When the (010) face of monoclinic VMoO₅ (Cm) (9.3-Å-thick slab) is calculated with r²SCAN, the electronic density of states near the Fermi level (within about 0.2 eV) is 0.340 states/eV per atom. When a neutral Ca-on-I antisite in KCa2O6I (R3) (40-atom cell) is calculated with LAK, the theoretical widest gap in the density of states around E_F is 1.601 eV and the theoretical gap between the highest occupied and lowest unoccupied levels is 0.226 eV. We ran HSE06 on the (11-20) face of rhombohedral CuO₂Br (R-3m) (9.4-Å-thick slab) (remark: doubtful) and found that its work function φ is 6.29 eV. We ran PBEsol on tetragonal Cs₂AlH₅ (P4/mmm) and found that its elastic tensor component C44 is 21.01 GPa, its highest Γ-point phonon frequency of the simulation cell is 1469 cm^-1, its ν_H is 0.187, its polycrystalline longitudinal elastic wave velocity v_l is 3.528 km/s, its shear sound speed (polycrystalline) is 2.190 km/s and its Debye temperature from elastic constants is 270.1 K. When the (001) face of monoclinic Ca₅Pd₂ (C2/c) (3.8-Å-thick slab) is calculated with r²SCAN, the work function φ is 2.69 eV. We ran optPBE-vdW on a neutral strontium vacancy in tetragonal SrAgGe₃ (I4mm) (25-atom supercell, referenced to the pure elements) (remark: doubtful: it includes the strain energy of another functional's geometry) and found that its formation energy is 2.66 eV. When orthorhombic IrCo₂Al₄ (Cmmm) is calculated with PBEsol, the Debye temperature from elastic constants is 497.8 K. When monoclinic Y₆SbTe₃S₂ (C2/m) is calculated with HSE06, the theoretical E_g is 0.00 eV. We ran SevenNet-l3i5 (machine-learned potential) on cubic K₄Ba₄Hg₄BiSb₃ (P-43m) and found that its bulk modulus is 19 GPa. We ran r²SCAN on the (11-20) face of Hf₂AlC MAX phase (P6₃/mmc) (4.9-Å-thick slab) and found that its surface energy is 2.46 J m-2. When neutral iridium on the rhodium site (next to 2 Ir and 10 Rh) in orthorhombic IrRh₃ (Pmmm) (simulation box of 32 atoms) is calculated with r2SCAN+D3(BJ)-ATM, the electronic density of states near the Fermi level (within about 0.4 eV) is 1.166 states/eV per atom. When a free-standing 2D crystal of monoclinic Hf₄ZrS₁₀ (C2/m) (2 monolayers) is calculated with rev-vdW-DF2, the valence band maximum below the vacuum level is 6.51 eV. When orthorhombic Ge₆Se₅S (Imm2) is calculated with LDA (remark: doubtful: it includes the strain energy of another functional's geometry), the formation energy per atom is -0.20 eV/atom. When the neutral boron self-interstitial in monoclinic Ba₂Pd₆BSb (C2/m) (simulation box of 30 atoms) is calculated with r²SCAN (remark: doubtful: the average over energy may be far from the value at the Fermi level itself, and can even change the other way), the electronic density of states near the Fermi level (within about 0.4 eV) is 0.449 states/eV per atom. When a (100) slab of CaMn₂NP (thickness: approx. 7 Å, indexing: ordered cell, substitution: Fe for outermost Mn) is calculated with HSE12s, the maximum spin magnetic moment on a single atom is 3.204 Bohr magnetons. We ran r²SCAN on tetragonal Ho₂SbO₂ (I4/mmm) and found that its electronic density of states near the Fermi level (within about 0.2 eV) is 1.804 states/eV per atom, its DOS spin polarization near E_F is -93.31 % and its maximum spin magnetic moment on a single atom is 3.769 Bohr magnetons. When the (11-20) face of rhombohedral Sc₄PtAu₂Zn (R-3m) (4.7-Å-thick slab) is calculated with PBEsol, the surface energy is 1.30 J m-2. When Nb4SnC2P (P-6m2) is calculated with PBEsol, the electronic density of states near the Fermi level (within about 0.2 eV) is 0.417 states/eV per atom, the shear modulus (VRH average) is 108.1 GPa, the Hill Young's modulus E_H is 274.8 GPa, the elastic tensor component C11 is 323.6 GPa, the elastic tensor component C12 is 104.2 GPa and the elastic tensor component C13 is 158.4 GPa. When NbMo2 (P-3m1) is calculated with PET-MAD-S 1.6 (machine-learned potential), the elastic tensor component C44 is 83.06 GPa, the ν_H is 0.301, the polycrystalline longitudinal elastic wave velocity v_l is 5.116 km/s, the shear sound speed (polycrystalline) is 2.728 km/s and the Debye temperature from elastic constants is 357.0 K. We ran r²SCAN on a nitrogen substitutional on oxygen (next to 2 Ti and 1 W) in tetragonal WTiO₄ (I-4m2) (5% N substitution) (remark: doubtful: the cells may differ in a second way, such as a distortion that only some of them made, so their differences needn't come from the stated change) and found that its a-axis lattice constant is 3.894 angstrom, its unit cell dimension c is 9.009 angstrom and its volume change per atom is 4.151 %. We ran LDA on a molybdenum substitutional on copper in stannite Cu₂ZnGeS₄ (sublattice concentration 1/10) (remark: doubtful: it includes the strain energy of another functional's geometry) and found that its energy of substitution is 2.50 eV. We ran HSE06 on the (11-20) surface of CsRbPtC2 (P3m1) (8.2 Å film) and found that its theoretical minimum direct band gap is 1.425 eV. When Zr substituting for Ag in chalcopyrite AgInS2 (I-42d) (1 in 10) is calculated with AM05 (remark: doubtful: it includes the strain energy of another functional's geometry), the energy of substitution is 0.16 eV. When the (0001) surface of VIr3 (P63/mmc) (4.3 Å film) is calculated with HSE06, the theoretical E_g is 0.00 eV. We ran HSE06 on the (110) face of monoclinic Mg₂V₂O₇ (C2/m) (15.1-Å-thick slab) and found that its surface energy is 0.51 J m-2. We ran r²SCAN on monoclinic BeZn₃SeTe₃ (Cm) and found that its V/N is 25.6 Å³/atom. When Ag substituting for Zn in CaRhZn (C2/m) (1 in 12) is calculated with rev-vdW-DF2, the electronic density of states near the Fermi level (within about 0.4 eV) is 0.610 states/eV per atom. When tetragonal YLuCl₂F₄ (I4/mmm) is calculated with PET-MAD-S 1.6 (machine-learned potential), the V/N is 24.1 Å³/atom. When ErAgSi (P-62m) is calculated with r²SCAN, the total magnetic moment per atom is 1.00 Bohr magnetons per atom. We ran r²SCAN on the (100) face of tetragonal BeOsSi (I4mm) (8.9-Å-thick slab) and found that its work function φ is 4.52 eV. We ran PBEsol on a neutral Cu vacancy (site 2 of 3) in RuCu3Al4 (P4/mmm) (32-atom cell, from the pure elements) and found that its formation energy is 0.46 eV. We ran revTPSS on the (110) surface of Si (P21/m) (9.7 Å film, hydrogen-capped) and found that its valence band maximum below the vacuum level is 4.81 eV.